Simulation summary

| Compound | Symmetry | Case | Theory | Remark | Result |
|---|---|---|---|---|---|
| rhombohedral WS2 | - | -1.2% uniaxial deformation along [1-100] | DFT (LDA) | - | energy relative to the unstrained structure 1.926 meV/atom; uniaxial stress (tension positive) -3.071 GPa |
| CaAgRhH6 | F-43m | +1.5% uniaxial strain along [001], other dimensions held | DFT-r2SCAN | - | energy relative to the unstrained structure 0.647 meV/atom; uniaxial stress (tension positive) 1.421 GPa |
| BaSr2ZnSi2O8 | P-3m1 | -2.25% biaxial strain in the (11-20) plane | rigid-ion Morse (force field) | - | energy relative to the unstrained structure 9.080 meV/atom; mean biaxial stress (tension positive) -5.080 GPa |
| FeAuF6 | R-3 | +1.6% equibiaxial strain in (10-10) | MACE-MPA-0 (machine-learned potential) | - | energy relative to the unstrained structure -20.98 meV/atom; mean biaxial stress (tension positive) -0.325 GPa |
| ScGaN2 | Cm | +2% strain along the [010] axis, no transverse cell relaxation | DFT-PBEsol | - | energy relative to the unstrained structure 4.001 meV/atom; uniaxial stress (tension positive) 5.101 GPa |
| CsCl-type MnPd | - | +2% equibiaxial strain in (110) | DFT-HSE06 | not the ground state; doubtful | energy relative to the unstrained structure 3.173 meV/atom |
| vacancy-ordered double perovskite Rb2SnCl6 | Fm-3m | +1% uniaxial strain along [001] | r²SCAN+D3(BJ) | - | energy relative to the unstrained structure 0.150 meV/atom; uniaxial stress (tension positive) 0.178 GPa |
| HfTiS4 | P-3m1 | +1.2% equibiaxial strain in (0001) | PET-MAD-S 1.6+D3(BJ) (machine-learned potential) | - | energy relative to the unstrained structure 3.056 meV/atom; mean biaxial stress (tension positive) 1.952 GPa |
| Hg2Zn4TeSSe4 | C2 | [100], [010] shear strain component = +2.4% | Stillinger-Weber (force field) | - | energy relative to the unstrained structure 1.283 meV/atom; shearing stress 0.696 GPa |
| InGaAl2P4 | Cm | -1.5% biaxial strain in the (001) plane | GFN1-xTB (tight binding) | - | energy relative to the unstrained structure 3.820 meV/atom; mean biaxial stress (tension positive) -1.822 GPa |
| SrThCl6 | R-3 | +0.75% shear strain between [11-20] and [0001] | r²SCAN+D4 | - | energy relative to the unstrained structure 0.064 meV/atom; shearing stress 0.086 GPa |
| Al4P3As | R3m | -1.5% equibiaxial strain in (0001) | DFT-PBEsol | - | energy relative to the unstrained structure 5.534 meV/atom; mean biaxial stress (tension positive) -2.806 GPa |